First-principles data

## bare TiN(100), surface Ti atom (bonded to 5 N, and to C of the adsorbate; 0.1 Å below the adsorbate-free surface's top heavy atom; one of 2 alike) beside intact adsorbed AlMe3, coverage 0.86 per nm²
RPBE ΔSCF on r2SCAN+rVV10 geometries results
remark: its lab check passed, but had no case like this
core-level Ti 2p3/2 binding-energy shift (relative to the substrate's own line): 0.06 eV

## bare (001) surface of C54-TiSi2, surface Ti atom (bonded to 8 Si, and to C of the adsorbate; level with the adsorbate-free surface's top heavy atom) beside reacted GaEt3 (split into C4H10Ga (on Si and Ti) and C2H5 (on Si and Ti)), coverage 0.64 × 10¹⁴ cm⁻²
PBEsol ΔSCF on r2SCAN+rVV10 geometries results
remark: its lab check passed, but had no case like this; the thin slab distorts; the surface is metastable, as it has a lower form; other products may be lower
core-level Ti 2p3/2 binding-energy shift (relative to the substrate's own line): 0.37 eV